crystal, case, functional, remark, result
amorphous SiO2 with 4.1 OH per nm², "etch step (*O)2SiF2 + CH3F(g) → (*O)SiF3 + *OCH3 (CH3F breaking the Si-O back bond; once the site has reacted with 1 HF), at the Si that starts bonded to F at 1.57, F at 1.58, O at 1.60 and O at 1.61 Å, whose 1.61 Å bond breaks, 1.45 nm² cell", rev-vdW-DF2//r2SCAN+rVV10, "r2SCAN+rVV10 missed its lab check on barriers; one patch of a glass that a learned potential made; one site of one small amorphous model; the surface is metastable, as it has a lower form", "intrinsic activation barrier (referenced to the adsorbed reactants) 2.20 eV; saddle-point energy relative to the separated-reactant asymptote 1.85 eV; reverse barrier height 2.30 eV; effective activation energy E_a,eff (greatest rise from any state to any later state) 2.20 eV"
hydrogen-covered silicon (001)-2×1 surface with its in-plane lattice parameter changed by −1.5%, "reaction Ge2H6(g) + H* → GeH3* + GeH4(g) (exchange with a surface group; the molecule's Ge atom gives one of its own H atoms to the leaving group, and takes the surface's) at a surface Si atom, 2.29 nm² cell", ωB97M-V//r2SCAN+rVV10, not checked against measurements, "transition-state energy relative to the adsorbed state 1.91 eV; ΔE_TS with reactants at infinite separation as reference 1.45 eV; reverse reaction barrier relative to the adsorbed product state 1.81 eV; ΔE‡_overall, largest rise from any state to a subsequent one, desorption step included 1.91 eV"